Computed values

With HSE06 hybrid DFT, we obtain for hexagonal La2Pt8NiPd (P6/mmm, hexagonal) (under biaxial strain of +1% in the (10-10) plane) a density of states N(E) averaged over approximately EF ± 0.4 eV of 0.542 states/eV per atom.
With vdW-DF-cx, we obtain for trigonal Sr3Ag2Zn2P4 (P-3m1, trigonal) (under biaxial strain of -1.2% in the (10-10) plane) a density of states N(E) averaged over approximately EF ± 0.4 eV of 0.081 states/eV per atom.